orthorhombic bismuth triselenide (No. 62), +1.5% strain along the [010] axis, no transverse cell relaxation by PET-OMat-S (machine-learned potential) -> energy relative to the unstrained cell 1.278 meV/atom, uniaxial stress, positive in tension 0.873 GPa